Calculated properties

a (100) superlattice of anatase TiO2 and ZrO2, 2 and 2 cation planes in turn, stress-free, space group P2/c, the ideal anatase cell's axes by PBEsol on r2SCAN+rVV10 geometries (remark: not checked against measurements) => mean Born effective charge of Ti along a 5.74 e, mean Born effective charge of Ti along b 5.73 e, mean Born effective charge of Ti along c 5.42 e, mean Born effective charge of Zr along a 6.32 e, mean Born effective charge of Zr along b 5.68 e, mean Born effective charge of Zr along c 5.18 e
wurtzite GaN co-doped with Sr (12.5% of cation sites) and Hf (12.5% of cation sites), zero external stress, random alloy modelled by one Ga36Sr6Hf6N48 SQS by r2SCAN+rVV10 => mean bond length of Sr 2.405 Å
amorphous Ga-Zn oxide (Ga:Zn = 5:1), O atom (bonded to 2 Ga and 1 Zn at 1.79 to 1.97 Å), defect-free, quenched sample 8 by r2SCAN with semicore states (remark: such values missed their lab check; a learned potential made the glass) => quadrupole coupling C_Q of ¹⁷O 5.67 MHz
reaction HI* → H* + I* on Rh(111) precovered with 1.9 (MeCp) per nm², slab cell with a surface area of 1.57 nm² by optB88-vdW//rev-vdW-DF2 (remark: the same calculation in rev-vdW-DF2 missed its lab check on clean surfaces' barriers; the saddle is mainly another motion than the bond's breaking) => reverse activation barrier from the separately adsorbed products 2.04 eV
clean Al(100) surface after addition of 6.3 F/nm², recoil ejection of F from the surface, individual trajectory of fluorine recoiling perpendicularly outward from the very top of the slab, initial kinetic energy 8.199 eV, 1 F–Al bond to the surface, 0 K, 1.27 nm² cell by r2SCAN molecular dynamics => kinetic energy of the F along the normal (at 6.16 fs) 6.32 eV, kinetic energy of the F along the normal (at 13.51 fs) 4.14 eV, kinetic energy of the F along the normal (at 21.03 fs) 2.78 eV, kinetic energy of the F along the normal (at 32.28 fs) 1.76 eV, kinetic energy of the F along the normal (at 45.99 fs) 1.29 eV, kinetic energy of the F along the normal (at 58.79 fs) 1.14 eV
V_O near the orthorhombic Hf0.5Zr0.5O2(100)/amorphous Al2O3 interface, within a-Al2O3, 1.3 Å beyond interface 1, first shell of 3 Al by r2SCAN meta-GGA (remark: one site in one model; a metastable level in HSE06; the same calculation in HSE06 missed its lab check) => transition level above valence band of orthorhombic Hf0.5Zr0.5O2 (+1/0) 2.65 eV
TaN (No. 189), potassium diffusion via vacancies, on the Ta sublattice, in a pair with one Ta vacancy by RPBE on r2SCAN geometries (remark: not checked against measurements; may not be converged with the cell's size) => solute-vacancy binding energy (positive if they attract) 0.95 eV
N–H scission of adsorbed N,N'-dimethylacetamidine to adsorbed N,N'-dimethylacetamidinate and adsorbed H on Co/Si-terminated CoSi2(110), HMe-amd: N,N'-dimethylacetamidine, Me-amd: N,N'-dimethylacetamidinate by optB88-vdW//rev-vdW-DF2 (remark: the same calculation in rev-vdW-DF2 missed its lab check) => activation barrier from the adsorbed reactant 0.83 eV, energy of the transition state relative to the gas-phase reactant -1.17 eV
tetragonal (P42/nmc) Hf0.25Zr0.75O2 with Si on 6.25% of the cation sites, stress-free, one quasi-random Zr23Hf7Si2O64 cell by DFT (PBEsol) (remark: not checked against measurements; the tetragonal cell is distorted, and is tetragonal only on average) => mean optical permittivity 5.34
amorphous SiO2 with 4.1 Si-CH3 per nm², band of the symmetric Si-C stretch of CH3 bonded to Si (one mode per cell), 1.5 nm² per periodic cell by r2SCAN+rVV10 (remark: such values missed their lab check in r2SCAN+rVV10; one small patch, and a learned potential made the glass; less sure, as it couples to atoms that were held) => harmonic wavenumber 695 cm-1, harmonic wavenumber with D in place of H 595 cm-1
amorphous mixed oxide of indium, gallium and zinc in the atomic proportions 4:2:3, O atom (neighbours In at 2.06 Å (which has 3 O), In at 2.15 Å (6 O), In at 2.18 Å (5 O), In at 2.23 Å (5 O); 4.28 Å from the defect) at an O vacancy holding one H (charge 0; as H on metal; the missing O was bonded to 2 In and 1 Zn; nearest metals Zn at 1.8 Å, In at 1.8 Å, In at 3.3 Å, Ga at 3.5 Å and In at 3.5 Å) by r2SCAN meta-GGA (remark: a learned potential made the glass; it may ionize in a larger cell; this form is never the stable one in HSE06) => net s spin on the atom (in its PAW sphere) 0.009 electrons, net p spin on the atom (in its PAW sphere) 0.059 electrons
Al3InAs4 (No. 215), substitutional chromium on the indium site, ordered alloy by DD-RSH-CAM (remark: less sure for a partly filled d or f shell; a charge may not be stable; this method missed its lab check) => transition level above valence band (+1/0) 0.06 eV, transition level below conduction band (+1/0) 2.20 eV
hydroxylated α-Al2O3(0001), with 15.3 bridging OH per nm², surface O atom (bonded to H and Al, and to Al of the adsorbate; donating an H bond to O; 0.2 Å above the adsorbate-free surface's top heavy atom) beside the adsorbed product of the step O-AlMe2* + H2O2 → O-AlMe(OMe)* + H2O (earlier: AlMe3 monomer binds at O-H and loses Me as CH4), coverage 0.73 per nm² by r2SCAN ΔSCF on r2SCAN+rVV10 geometries (remark: its lab check passed, but had no case like this; the product may have lower forms) => core-level O 1s binding energy (from the vacuum level of the adsorbate-free surface, calibrated to one measured line) 536.22 eV, core-level O 1s binding-energy shift (relative to the substrate's own line) 1.98 eV, initial-state part of the O 1s shift (relative to the substrate's own line) 1.42 eV, final-state (screening) part of the O 1s shift (relative to the substrate's own line) 0.56 eV
diffusion of the pair of substitutional Cl and a vacancy on Sc sites in bulk L12 Al3Sc by RPBE (remark: not checked against measurements; a path might leave an antisite behind) => migration barrier 2.34 eV
(111) superlattice composed of the perovskites CaTiO3 and CaZrO3, period of 3 + 1 cation planes, relaxed to zero stress, P21/c, pseudocubic frame with a ≤ b ≤ c by PBEsol on r2SCAN+rVV10 geometries (remark: not checked against measurements) => mean Born effective charge of Ca along a 2.40 e, mean Born effective charge of Ca along b 2.44 e, mean Born effective charge of Ca along c 2.44 e, mean Born effective charge of Ti along a 6.75 e, mean Born effective charge of Ti along b 6.67 e, mean Born effective charge of Ti along c 6.67 e
hydroxylated m-HfO2(-111) (2.3 terminal OH and 2.3 μ-OH per nm²), those unreacted O-H bonds that were held in place (4 per cell) around the step O-H* + GaEt3 → O-GaEt2* + C2H6, 1.3 nm² per periodic cell by finite-field PBEsol (remark: not checked against measurements; each bond is taken as a local mode) => summed infrared intensity of their stretches (before the step, field normal to the surface) 104 km/mol
dissociation of adsorbed MoF6 into adsorbed MoF5 and F on NH-precovered Mo(321) (10.8 NH per nm²), slab cell with a surface area of 1.11 nm² by r2SCAN+rVV10//rev-vdW-DF2 (remark: the same calculation in rev-vdW-DF2 missed its lab check on clean surfaces' barriers; the layer rearranges into a higher form than its reference, and a lower one may exist; further bonds break past the saddle) => activation barrier from the adsorbed reactant 1.19 eV, energy of the transition state relative to the gas-phase reactant -2.03 eV
amorphous In-Ga-Zn oxide (In:Ga:Zn = 3:2:1), O atom (neighbours Ga at 1.92 Å (which has 4 O), Ga at 1.96 Å (4 O), Ga at 1.97 Å (4 O), In at 2.45 Å (6 O); 2.22 Å from the defect) at an O vacancy (charge +2; the missing O was bonded to 1 In and 2 Ga; nearest metals Ga at 1.9 Å, Ga at 2.1 Å, In at 2.1 Å, In at 3.3 Å and Ga at 3.5 Å) by HSE06 ΔSCF on r2SCAN geometries (remark: not checked against measurements; a learned potential made the glass; includes a lasting rearrangement of the glass; without the cell's charged background, about 0.2 eV higher per unit of positive charge) => core-level O 1s binding-energy shift (relative to its element's mean in the defect-free film) 1.52 eV
rock-salt ZrN (No. 225), substitutional titanium on the zirconium site by RPBE (remark: not checked against measurements) => relaxation volume -4.3 Å³, slope of the formation energy with tensile biaxial strain in the (001) plane 100 meV/%, slope of the formation energy with tensile strain under uniaxial stress along [100] 41 meV/%
2H-WSe2, substitutional chlorine on the selenium site neighboring substitutional phosphorus on the selenium site, 2H polytype, at the measured lattice, charge 0, C3v symmetry, atom: the defect's P, with 3 W as neighbours by r2SCAN meta-GGA => on-site force constant (stiffest axis, with all other atoms held) 15.1 eV/Å², on-site force constant (middle axis, with all other atoms held) 12.5 eV/Å², on-site force constant (softest axis, with all other atoms held) 12.2 eV/Å²
Ge(111), with one H on each top Ge atom, after adsorbing 2.4 HCl per nm², 1.25 nm² cell by r2SCAN+rVV10 (remark: a rebuilt layer, which a real surface needn't reach) => mean Bader charge before the modification (surface Ge bonded to 1 Cl of the added atoms) 0.31 e, mean Bader charge after the modification (surface Ge bonded to 1 Cl of the added atoms) 0.67 e, mean length of the intact back bonds to Ge before the modification (surface Ge bonded to 1 Cl of the added atoms) 2.438 Å, mean length of the intact back bonds to Ge after the modification (surface Ge bonded to 1 Cl of the added atoms) 2.429 Å
N on Si's site near the interface of pseudomorphic Si0.75Ge0.25 on Si(001), in the Si0.75Ge0.25, 7.9 Å away from interface 1 by TASK (remark: one site in one model; one charge is only metastable; the same calculation in HSE06 missed its lab check) => transition level above valence band of Si0.75Ge0.25 (+1/0) -0.17 eV
third intermediate in the aqueous cleavage of the Si-N bond of SiF3-N(SiH3)2 (a cluster model of silicon nitride) by F⁻, 6 further explicit waters, etchant at 1 mol/L, associative path; at this point: adduct by B3LYP-D4/C-PCM => Si-N distance (bond to the leaving group) 2.046 Å, Si-O distance (new bond) 1.736 Å, angle between the new bond and the bond to the leaving group 90 degrees
bare W(110), band of the Mo-Cl stretch of Cl bonded to Mo (one mode per cell) at the reacting site before the step MoO2Cl* → MoO2* + Cl* (earlier: MoO2Cl2 dissociates at its bond to Cl), 1.1 nm² cell by r2SCAN+rVV10 (remark: not checked against measurements; other bonds also changed, which the equation doesn't show) => infrared intensity (per cell, field normal to the surface) 35 km/mol